Computed values

| compound | symmetry | case | method | remark | surface formation energy [J/m^2] |
|---|---|---|---|---|---|
| BiPdTe | #194 | (21-30)-oriented surface | r²SCAN+rVV10 | perhaps lowered by a distortion | 0.1 |
| Zr6ON2 | Pnnm | (112) surface | DFT-r2SCAN | - | 1.9 |
| TlBa2F5 | R3m | (0001) surface | r²SCAN+rVV10 | - | 0.1 |
| Ba₃Ca₄H₁₂BrCl | #174 | (10-10)-oriented surface | DFT-r2SCAN | - | 0.4 |
| anti-CdI2-type Ti₂O | - | (01-11)-oriented surface | DFT-PBEsol | - | 1.8 |
| B₃AsP₂ | #9 | (11-1)-oriented surface | r²SCAN+rVV10 | may be polar | 2.1 |
| BiPt₂P₇F₂₄ | #160 | (01-15)-oriented surface | r²SCAN+rVV10 | - | 0.1 |
| Sr23Zr4GeO32 | Cm | (001) surface | DFT-r2SCAN | - | 0.6 |
| Ba₂TaSbP₂ | #62 | (103)-oriented surface | r²SCAN+rVV10 | - | 0.7 |
| BiICl₄ | #15 | (130)-oriented surface | r²SCAN+D4 | - | 0.1 |
| Ba₂₄Rh(BO₃)₈P₇ | #164 | (10-11)-oriented surface | DFT-r2SCAN | may be polar | 0.9 |
| LiAc2AgO4 | P4/mmm | (210) surface | DFT-r2SCAN | - | 0.8 |
| TaP | I41md | (102) surface | DFT-r2SCAN | - | 2.7 |
| LiRh₂O₄ | #227 | (310)-oriented surface | DFT-r2SCAN | - | 1.5 |
| KSn2I4Br | P21/c | (111) surface | DFT-r2SCAN | perhaps lowered by a distortion | 0.1 |
| ThGe | #225 | (100)-oriented surface | DFT-PBEsol | - | 1.0 |
| HfNb₈WC₈H₂ | #8 | (201)-oriented surface | DFT-r2SCAN | - | 1.8 |
| CoTe₃ | #162 | (0001)-oriented surface, spin-restricted | r²SCAN+rVV10 | - | 0.6 |
| AgNO₃ phase II | - | (021)-oriented surface | r²SCAN+rVV10 | - | 0.4 |
| Zn₂₆SnTe₂₇ | #156 | (21-30)-oriented surface | r²SCAN+rVV10 | - | 0.5 |
| NaZrPd6 | P4/mmm | (101) surface | DFT-r2SCAN | - | 1.5 |
| Zr₂₄GeO₄₇ | #1 | (10-1)-oriented surface | DFT-r2SCAN | - | 1.3 |
| BeGaSiN3 | Cc | (110) surface | DFT-r2SCAN | may be polar | 2.3 |
| Y₃Sc₇O₁₄ | #8 | (31-2)-oriented surface | DFT-r2SCAN | - | 1.2 |
| La₂ON | #166 | (10-14)-oriented surface | DFT-r2SCAN | - | 0.8 |
| CsIrPtSiAs | #44 | (001)-oriented surface | DFT-PBEsol | - | 0.3 |
| Al8P6Te3 | P3m1 | (10-11) surface | DFT-r2SCAN | - | 0.7 |
| Zr3As | Cmcm | (011) surface | DFT-r2SCAN | - | 1.9 |
| Mg29Ga2Te32 | P-42m | (221) surface | r²SCAN+rVV10 | - | 0.6 |
| Ba₃Ta₂O₈ | #166 | (10-11)-oriented surface | DFT-r2SCAN | - | 0.6 |
| Fe₂Pd₇ | #69 | (133)-oriented surface | DFT-r2SCAN | - | 1.6 |
| CuCdZnTe₃ | #12 | (710)-oriented surface | r²SCAN+rVV10 | - | 0.3 |